First-principles data

| Compound | Symmetry | Case | Method | Remark | Result |
|---|---|---|---|---|---|
| NaTiO2 | R3m | Pb substituting for Ti, 1 in 7 | r²SCAN+rVV10 | - | density of states within about 0.4 eV of the Fermi level 0.333 states/eV per atom |
| FeMg3B8 | Cmmm | Mn on the Mg site (site 2 of 2), 1 in 6 | DFT-PBE | - | density of states within about 0.4 eV of the Fermi level 0.319 states/eV per atom; spin polarisation near the Fermi level -2.11 %; net spin moment of the cell 6.008 μB; largest spin moment on one atom 2.412 μB |
| Ge3C | P6_3mc | neutral Ge-on-C antisite, 32-atom cell | DFT-r2SCAN | - | density of states within about 0.4 eV of the Fermi level 0.120 states/eV per atom |
| NiCoSi4 | Pmmn | - | DFT (LDA) | - | density of states within about 0.4 eV of the Fermi level 0.184 states/eV per atom |
| Cu3InO2 | R-3m | neutral native O interstitial, 24-atom cell | DFT-PBEsol | - | density of states within about 0.4 eV of the Fermi level 0.241 states/eV per atom |
| GaCuTe2 | R-3m | Co on the Cu site, 1 in 7 | DFT-PBE | - | density of states within about 0.4 eV of the Fermi level 0.521 states/eV per atom |
| CoTe | P63/mmc | - | DFT-PBE | doubtful: the average over energy may be far from the value at the Fermi level itself, and can even change the other way | density of states within about 0.4 eV of the Fermi level 0.856 states/eV per atom |
| Ta4C3 | R3m | N substituting for C (site 1 of 3), 1 in 12 | DFT-PBE | - | density of states within about 0.4 eV of the Fermi level 0.302 states/eV per atom |